Calculated properties

1. WOCl$_{4}$ on an otherwise clean Rh(111) surface, not dissociated, surface concentration 1.01E14 cm-2: r2SCAN+rVV10 (remark: partly dissociated, with a bond stretched by over 18%; at best metastable, as a reacted form is lower in r2SCAN+rVV10) shortest bond from adsorbate W to surface Rh 2.45 Å, shortest bond from adsorbate Cl to surface Rh 2.39 Å, shortest bond from adsorbate O to surface Rh 2.13 Å, largest change in W-Cl bond length on adsorption 0.606 Å, largest change in W-O bond length on adsorption 0.064 Å